Calculated properties

Calculations on the (110) surface of K3CrH6 [Fm-3m] (11.9 Å film) with PBEsol yield a calculated band gap of 1.7 eV.
Calculations on a (110)-oriented surface of Sc$_5$CoNi$_4$ [P4/mmm] (4.4 Å film) with HISS yield a calculated band gap of 0.0 eV.
Calculations on a (10-11)-oriented surface of RuPt [R-3m] (9.3 Å film) with HSE06 yield a calculated band gap of 0.0 eV.
With MS1, we obtain for a (001) slab of Ir$_2$NiGe$_4$ (about 11 Å thick (on the ordered crystal's own axes), with Pt for the outermost Ir) a calculated band gap of 0.0 eV.
Calculations on InGa$_2$As$_2$Sb [Imm2] with HSE06 yield a calculated band gap of 0.3 eV.
Calculations on the (11-20) surface of Ti2Ru4PtAl3 [R3m] (6.4 Å film) with r²SCAN+SOC yield a calculated band gap of 0.0 eV.
Calculations on a (10-10)-oriented surface of Ta$_2$Ni$_3$Ge [P6$_3$/mmc] (4.2 Å film) with HSE12 yield a calculated band gap of 0.0 eV.
With PBEsol, we obtain for MgBeGe$_2$P$_4$ [I-4] a calculated band gap of 1.1 eV.